Calculated properties

With PBEsol, we obtain for the (100) Zr2PtGa2 surface [P4/mbm] (film thickness 9.7 Å) an electronic DOS in a window of about ±0.2 eV centered on the Fermi energy of 0.711 states/eV per atom.